baddeleyite-type TiO2 (+3% uniaxial strain along [010], other dimensions held) was studied in r²SCAN, where its effective mass of electrons equals 1.78 m_0. When unstrained TiO2 (anatase, I41/amd) is measured, the electron mass is 1 m_e (single crystal).
Within HSE, NaS in Cmce, no. 64 (+1.5% shear strain between [100] and [010]) is found to have an effective mass of electrons of 0.62 m_0.